The band of the antisymmetric Si-N stretch of NH bonded to two Si (one mode per cell) at the reacting site after the step N-H* + SiMe2(NMe2)2 → N-SiMe(NMe2)2* + CH4 on NH2/NH-terminated β-Si3N4(0001) (6.0 NH2 nm⁻², 6.0 NH nm⁻²) (cell area 1.5 nm²) was studied in r2SCAN+rVV10 (remark: the product may have lower forms), where its mean internuclear distance r of the bonds taking part in the stretch equals 1.728 Å, its Cartesian force constant of the bonded pair projected onto the bond axis equals 18.3 eV/Å² and its portion of the band attributable to the stated motion equals 64 %.
Within DFT-r2SCAN, an O atom (bonded to 1 In, 1 Ga and 1 Zn; to 1 In and 2 Ga without the defect; 3.33 Å from the defect) at interstitial H (charge -1; as a hydroxyl; nearest metals Zn at 2.5 Å, In at 2.7 Å, Zn at 2.7 Å, In at 3.0 Å and Ga at 3.1 Å) in a-InGaZnO (In:Ga:Zn = 2:2:1) (remark: such values missed their lab check; a learned potential made the glass; metals trap two of the electrons, and in HSE06 such forms are almost never as stable as charge +1) is found to have an electric quadrupole coupling constant C_Q of the O-17 nucleus of -3.12 MHz and an electric field gradient asymmetry parameter of 0.82.
The reaction Ru(tmm)(CO)3 → Ru(tmm)(CO)2* + CO* (and then CO leaves to the gas; Ru(tmm)(CO)3 = tricarbonyl(trimethylenemethane)ruthenium) on disordered RuO2 on Ru(0001) with an OH density of 3.8 nm⁻² (ruthenium native-oxide model) (1.57 nm² supercell) was studied in r2SCAN+rVV10 (remark: this method missed its lab check on barriers; one patch of a glass that a learned potential made), where its transition-state energy relative to the separated reactants equals 0.23 eV.
When Cu (Fm-3m) is measured, the electron–phonon coupling constant is 0.08 (femtosecond pump-probe reflectivity). Within DFT-r2SCAN, cubic copper (Fm-3m) (remark: not checked against measurements) is found to have a λ_e-ph of 0.126, a λ_tr of 0.130 and a logarithmically averaged phonon energy ħω_log of 18.7 meV.
the gas-phase oxidative addition RhCp + CH4 → RhH(CH3)Cp was studied in r2SCAN-D4//ωB97X-D3(BJ) (remark: the same calculation in ωB97M-V missed its lab check on activation energies; DFT didn't confirm the whole path; part of the path wasn't followed, so the barrier may be higher), where its ΔH_TS (T = 298 K, triplet, step 2/2, rel. to separated reactants) equals -21.2 kJ/mol.
Within HSE06 on r2SCAN geometries, an O atom (bonded to 1 In and 3 Zn; 3.54 Å from the defect) at interstitial H (charge -1; as a hydroxyl; nearest metals Zn at 2.4 Å, Zn at 2.6 Å, Zn at 2.6 Å, Ga at 2.7 Å and In at 2.7 Å) in a-InGaZnO (In:Ga:Zn = 1:1:4) (remark: such values missed their lab check; a learned potential made the glass; the structure isn't a minimum in HSE06; it may ionize in a larger cell; metals trap two of the electrons, and in HSE06 such forms are almost never as stable as charge +1) is found to have an electric quadrupole coupling constant C_Q of the O-17 nucleus of -2.98 MHz.
Within transition-state theory on r2SCAN+rVV10, the reaction [C2H3O2]* + Ru(tmm)(CO)3 → [C2H3O2]Ru(tmm)(CO)2* + CO (Ru(tmm)(CO)3 = tricarbonyl(trimethylenemethane)ruthenium) at a full inhibitor layer of acetic acid (bound by AcOH + OH* → C2H3O2* + H2O; 4.5 per nm²), less one molecule per cell, on hydroxylated m-ZrO2(-111) with 4.5 bridging OH/nm² (supercell area 1.33 nm², p_gas = 10 Pa) (remark: not checked against measurements; an unconfirmed saddle; with estimated vibrations) is found to have a log10 of the site-normalized net reaction rate in s⁻¹ at 150 °C, with competing channels neglected of -14.4, a log10 of the site-normalized net reaction rate in s⁻¹ at 250 °C, with competing channels neglected of -11.7 and a log10 of the site-normalized net reaction rate in s⁻¹ at 350 °C, with competing channels neglected of -9.9.
An O atom (bonded to 4 In; 3.09 Å from the defect) at interstitial H (charge +1; as a hydroxyl; nearest metals Zn at 2.4 Å, Zn at 2.5 Å, In at 2.6 Å, In at 2.7 Å and In at 2.9 Å) in amorphous In-Zn oxide (In:Zn = 2:1) was studied in DFT-r2SCAN (remark: such values missed their lab check; a learned potential made the glass), where its electric quadrupole coupling constant C_Q of the O-17 nucleus equals -2.55 MHz and its electric field gradient asymmetry parameter equals 0.41.
monoclinic (P21/c) HfO2 with Mg on 6.25% of the cation sites and compensating vacancies on 3.12% of the O sites (clamped to the polar phase's (111) plane at 0% biaxial strain, in its own lowest orientation, one quasi-random Hf30Mg2O62 cell) was studied in r2SCAN+rVV10 (remark: not checked against measurements; the monoclinic phase is strongly distorted), where its smallest of the three pseudocubic lattice parameters equals 5.050 Å, its intermediate pseudocubic lattice constant equals 5.141 Å and its longest pseudocubic lattice constant equals 5.337 Å.
A Ga atom (neighbours O at 1.82, 1.87 and 1.90 Å; nearest metal Zn at 3.06 Å; 1.62 Å from the defect) with the most spin in its sphere at an O vacancy (charge +1; the missing O was bonded to 1 In, 1 Ga and 2 Zn; nearest metals Ga at 1.6 Å, In at 2.1 Å, Zn at 2.5 Å, Zn at 2.5 Å and Zn at 3.7 Å) in a-InGaZnO4 obtained at a quenching rate of 3 K ps⁻¹ was studied in HSE06 on r2SCAN geometries (remark: not checked against measurements; a learned potential made the glass; this method's Ga and In couplings were 30 to 70% too small in two measured radicals; the isotropic part lacks core polarization; this form is never the stable one in HSE06), where its A_iso(⁶⁹Ga) equals 2320 MHz, its smallest-magnitude principal value of the ⁶⁹Ga hyperfine tensor equals 2245 MHz, its principal value of A(⁶⁹Ga) with the second-largest magnitude equals 2248 MHz and its largest-magnitude ⁶⁹Ga A-tensor principal component equals 2467 MHz.
Within PBE0-D3(BJ)//ωB97X-D3(BJ), electron-induced dipolar dissociation (DD) of an isolated Mg(OH) molecule into Mg⁺ and [OH]⁻ (remark: not checked against measurements) is found to have a 0 K thermochemical limit for the reaction of 9.00 eV.
The recoil ejection of H from the surface of initially bare Mo(110), then modified (added H: 4.8 per nm²) (kick along the outward normal to the H atom, which has 3 H-Mo bonds to the surface and is outermost, 0.84 nm² cell at 0 K) was studied in r2SCAN molecular dynamics (remark: this method missed its lab check on differences between elements' cohesive energies), where its threshold recoil energy equals 3.16 eV and its ratio of the recoil energy threshold to the removal energy with atoms held fixed equals 1.00.
tetragonal tungsten disilicide (I4/mmm) (C11b lattice, tensile axis [001], 8 GPa isotropic pressure maintained, all other σ_ij relaxed, σ and ε taken from the pressurized state) was studied in DFT-PBEsol, where its true tensile stress at 1% strain equals 5.57 GPa, its true tensile stress at 2.5% strain equals 13.0 GPa, its true tensile stress at 5% strain equals 23.1 GPa and its true tensile stress at 7.5% strain equals 30.8 GPa.
Within HSE06 ΔSCF on r2SCAN+rVV10 geometries, a C atom (in C3H6O; bonded to O and 2 C, and to O of the surface) of reacted acetone (inserted into a surface Si-O bond) on amorphous SiO2 with 4.1 OH per nm² (coverage 0.69 per nm²) (remark: not checked against measurements; one small patch, and a learned potential made the glass; the surface is metastable, as it has a lower form; other products may be lower) is found to have a core-level C 1s binding-energy shift (relative to C bonded to O and 2 C in gaseous acetone) of 0.68 eV.
Within DFT (LDA), AlN (wurtzite), Mg content 33.3% and V content 16.7% of cation sites (σ = 0, single SQS configuration, Al24Mg16V8N48) (remark: not checked against measurements) is found to have a lattice parameter a of 3.197 Å and a cell length c of 4.949 Å.
gaseous c-C4F8O⁻ (doublet, much stretched, anion of: octafluorotetrahydrofuran) was studied in ωB97X-D3(BJ), where its C-F distance (min.) equals 1.346 Å, its C-O distance (min.) equals 1.379 Å and its shortest C-C distance equals 1.463 Å.
An In atom (bonded to 5 O; to 6 O without the defect; 2.47 Å from the defect) at an O vacancy (charge +2; the missing O was bonded to 2 In and 2 Zn; nearest metals Zn at 2.3 Å, In at 2.5 Å, In at 2.7 Å, Zn at 3.1 Å and Zn at 3.2 Å) in amorphous InZnO_x (In/Zn = 1/1) was studied in DFT-r2SCAN (remark: such values missed their lab check, which had only other elements; a learned potential made the glass), where its C_Q (e²qQ/h) of ¹¹⁵In equals -224 MHz and its electric field gradient asymmetry parameter equals 0.15.
antipolar orthorhombic (Pbca) ZrO2 with Gd on 3.12% of the cation sites, Ga on 3.12% of the cation sites and compensating vacancies on 1.56% of the O sites (stress-free, one quasi-random Zr30GdGaO63 cell) was studied in r2SCAN+rVV10 (remark: not checked against measurements), where its smallest of the three pseudocubic lattice parameters equals 5.042 Å, its intermediate pseudocubic lattice constant equals 5.098 Å and its longest pseudocubic lattice constant equals 5.257 Å.
the gas-phase reaction [Rh(CO)4]2 → 2 Rh(CO)4 was studied in a collision-limit estimate on CCSD(T)//PBE0-D3(BJ) (remark: not checked against measurements; the dimer is a loose pair), where its upper bound on log10(k∞/s⁻¹) at 200 °C equals -0.2, its upper bound on log10(k∞/s⁻¹) at 300 °C equals 3.4 and its upper bound on log10(k∞/s⁻¹) at 400 °C equals 5.9.
Within DFT-r2SCAN, a Ga atom (bonded to 5 O at 1.87 to 1.99 Å) in a-InGaZnO (In:Ga:Zn = 4:2:3) (quenched sample no. 6, free of defects) (remark: such values missed their lab check; a learned potential made the glass) is found to have a nuclear quadrupole coupling constant C_Q of ⁷¹Ga of 14.3 MHz and an electric field gradient asymmetry parameter of 0.70.
CH3CH2OH* → CH3CH2O* + H* on Rh(111) was studied in harmonic transition-state theory on RPBE//rev-vdW-DF2, where its log10 of the forward rate constant in s⁻¹ at 200 °C equals 4.9, its log10 of the forward rate constant in s⁻¹ at 300 °C equals 6.2, its log10 of the forward rate constant in s⁻¹ at 400 °C equals 7.2, its 300 °C reverse rate constant per site at unit coverages, log10(k/s⁻¹) equals 5.6 and its log10 of the reactive sticking coefficient at 300 °C equals -10.9.
interstitial Na in amorphous Si2N2O (ε_F = E_g/2, referenced to the VBM) was studied in PBEsol on r2SCAN geometries (remark: not checked against measurements; a learned potential made the glass; the guest binds to a flaw of the glass in some cells), where its ground-state charge state equals 1 e.
a regular Si-Ge bond near the interface of SiO2 on Ge(001) (0.2 Å into the amorphous SiO2 from interface 2, total charge 0, reaction: Si-Ge + H2 → Si-H + H-Ge) was studied in r2SCAN+rVV10 (remark: one path at one site in one model; not checked against measurements), where its transition-state energy, E_TS, with the bare neutral site and H2 in the gas phase as the energy zero equals 2.04 eV and its energy of the reaction-path end point relative to the neutral site and H2 at infinite separation equals 0.78 eV.
Within DFT-r2SCAN, an extra Rb atom in amorphous InGaZnO4 (Fermi level at mid-gap) (remark: not checked against measurements; a learned potential made the glass) is found to have a ground-state charge state of 1 e.
Within harmonic transition-state theory on rev-vdW-DF2, the CHCHCCHC(a) → CHCCCHC(a) + H(a) step on the C49-TiSi2(021) slab terminated by Si (bulk cell with a < c < b) (remark: this method missed its lab check on barriers; the surface itself rearranges; the saddle has no imaginary mode on a rigid slab) is found to have a 300 °C reverse rate constant per site at unit coverages, log10(k/s⁻¹) of 2.3.
F in place of one Zr atom 1.1 Å below the Si-terminated ZrSi2(021) surface (axes c < a < b, F relaxes off the site) was studied in BEEF-vdW on rescaled rev-vdW-DF2 geometries (remark: the same calculation in rev-vdW-DF2 missed its lab check on pure metals; metastable, as the impurity lies over 1 eV lower away from the site), where its F_Zr defect formation energy with chemical potentials fixed by gas-phase HF minus ½ H2 for F and the elemental solid for Zr equals 4.30 eV and its solute segregation energy (zero at the corresponding site 4.6 Å deep, negative where this site is more stable) equals -0.39 eV.
Within r2SCAN with semicore states, an O atom (bonded to 1 In and 2 Zn at 1.86 to 2.04 Å) in amorphous InZnO_x (In/Zn = 5/1) (quenched sample no. 2, free of defects) (remark: such values missed their lab check; a learned potential made the glass) is found to have an electric quadrupole coupling constant C_Q of the O-17 nucleus of 4.96 MHz.
the reaction Mo((CH3)3CN)2(N(CH3)2)(NH2)* + H* → Mo((CH3)3CN)2(NH2)* + HN(CH3)2* on Mo/N-terminated β-Mo2N(001) was studied in harmonic transition-state theory on optB88-vdW//rev-vdW-DF2 (remark: the same calculation in rev-vdW-DF2 missed its lab check on barriers; the program warned about an electronic state; the saddle is only one stage's, and another may be higher; DFT didn't follow the whole path), where its common logarithm of the rate constant of the forward reaction in s⁻¹ per site, at 200 °C and unit coverages equals -4.9, its common logarithm of the rate constant of the forward reaction in s⁻¹ per site, at 300 °C and unit coverages equals -1.8, its common logarithm of the rate constant of the forward reaction in s⁻¹ per site, at 400 °C and unit coverages equals 0.5 and its 300 °C reverse rate constant per site at unit coverages, log10(k/s⁻¹) equals 4.8.
Within r2SCAN ΔSCF, an O atom (neighbours Ga at 1.89 Å (which has 4 O), Ga at 1.92 Å (4 O), In at 2.25 Å (5 O), In at 2.53 Å (5 O); 2.51 Å from the defect) at an O vacancy (charge +2; the missing O was bonded to 1 In and 3 Ga; nearest metals In at 2.0 Å, Ga at 2.2 Å, Ga at 2.4 Å, Ga at 2.8 Å and Ga at 3.3 Å) in amorphous InGaO_x (In/Ga = 1/5) (remark: not checked against measurements; a learned potential made the glass; includes a lasting rearrangement of the glass; without the cell's charged background, about 0.2 eV higher per unit of positive charge) is found to have an O 1s XPS binding energy shift vs. the mean over O atoms in the defect-free film of 0.69 eV.
Within DFT (LDA), anatase-phase TiO2 in which 1 Mg and 2 Ta replace Ti atoms in a cell of 8 formula units (stress-free Cm phase, most stable arrangement tested, ideal anatase frame with a ≤ b) (remark: not checked against measurements) is found to have a lattice parameter a of 3.775 Å, a b-axis length of 3.783 Å, a unit-cell dimension c of 9.687 Å, a volume per f.u. of 34.59 Å^3 and a largest cell-angle deviation Δθ_max from 90° of 0.1 deg.
the reaction Ru(C2H5)Cp(CO)2* + O* → Ru(CH3CH)Cp(CO)2* + OH* on Ru(0001) precovered with 7.5 O per nm² (surface cell area 1.59 nm²) was studied in rev-vdW-DF2, where its r(C···H) of the scissile bond in the transition structure equals 1.44 Å, its TS H···O distance (bond formation) equals 1.28 Å, its magnitude of the imaginary frequency at the transition state in the rigid-slab approximation equals 1432 1/cm, its net QTAIM charge on the adsorbate in the transition state equals -1.09 e and its zero-point energy correction to the forward activation energy equals -0.19 eV.
Within HSE06 ΔSCF on r2SCAN+rVV10 geometries, an N atom (in N2, which has no bond to the surface; bonded to N; one of 2 alike) of reacted N2O (split into N2 (with no bond to the surface) and O (on Si)) on H-terminated Si(111) (one H per top-layer Si atom) (0.87 nm⁻² coverage) (remark: other products may be lower; less sure, as electrons probably drifted into a level that the hole pulls down; a charge-transfer final state, so the main line may lie higher) is found to have a N 1s core-level binding energy (CLBE, from the surface's pre-adsorption vacuum level, aligned to one measured peak) of 406.68 eV.